DD-PBE0 predicts that F_O in amorphous In-Ga-Zn-O (In:Ga:Zn = 2:1:3) (at an O site originally bonded to Ga at 1.86 Å, Zn at 1.99 Å, Zn at 2.07 Å, In at 2.24 Å, Fermi level at the conduction band minimum, against ½F2 and ½O2) (remark: a learned potential made the glass; not checked against measurements; one site in one model) has a formation energy of the defect in the +1 charge state of 0.15 eV and a formation energy of the defect in the -1 charge state of 0.68 eV.